trigonal MgAl2Si2 (P-3m1), spin-orbit: if heavy; linear response in r2SCAN; electron-phonon interaction constant λ: 0.24